{"formula": "TaVO5", "sg": "P21/m", "xc": "r2SCANh", "computed E_g [eV]": 2.76}
{"formula": "Pd2GaSb", "sg": "Pmn21", "case": "(100) surface, 3.7 Å film", "xc": "revPBE", "vacuum work function [eV]": 4.17}
{"formula": "BaSr2Ti3O9", "sg": "P-3m1", "xc": "r2SCAN", "remark": "doubtful", "direction-averaged hole mass m_h (harmonic mean) [m_e]": 1.172}
{"formula": "MgO", "sg": "Fm-3m", "case": "(110) surface, 8.9 Å film", "xc": "rigid-ion Morse (force field)", "E_surf [J/m²]": 2.02, "experiment": "MgO (Fm-3m): mean surface energy 1 J/m² (298 K, in vacuum or inert gas)"}
{"formula": "Y2CeH9", "sg": "P-3m1", "case": "neutral H vacancy (next to 1 Ce, 10 H and 3 Y), 36-atom cell", "xc": "PBE", "remark": "doubtful", "N(E) within ~0.4 eV of E_F [states/eV per atom]": 0.500, "near-E_F spin polarization [%]": 69.32, "net μ_spin per cell [μB]": 3.172}
{"formula": "CrSe", "sg": "P63/mmc", "case": "(11-20) surface, 5.5 Å film", "xc": "PBE", "remark": "not the ground state", "vacuum work function [eV]": 4.12}
{"formula": "HfTiGe2O8", "sg": "P-1", "xc": "r2SCAN0", "computed E_g [eV]": 4.58}
{"formula": "L12 ScAl3", "sg": "Pm-3m", "case": "neutral N interstitial, 32-atom cell", "xc": "r2SCAN", "maximum change in position of a host atom [angstrom]": 0.122}
{"formula": "Fe5PtNi4(110)", "sg": "Pmmm", "case": "slab thickness = 4.2 Å", "xc": "r2SCAN", "N(E) within ~0.2 eV of E_F [states/eV per atom]": 0.920, "near-E_F spin polarization [%]": -68.08, "largest on-site spin moment [μB]": 3.148}
{"formula": "BiSb3Se3Te3", "sg": "Cm", "case": "Zn dopant on a Sb site (Zn_Sb) (site 1 of 3), 1/9 substitution", "xc": "PBE+D3(BJ)", "substitution energy E_sub [eV]": 0.30}
{"formula": "In4GaP5", "sg": "R3m", "xc": "PET-OMat-S (machine-learned potential)", "C44 [GPa]": 29.34}
{"formula": "FeSnAs", "sg": "Pmn21", "case": "(100) surface, 6.0 Å film", "xc": "revPBE", "remark": "doubtful", "vacuum work function [eV]": 3.88}